Calculated properties

| formula | space group | functional | net spin moment [μB per atom] |
|---|---|---|---|
| CaNi2As2 | I4/mmm | r²SCAN+rVV10 | 0.00 |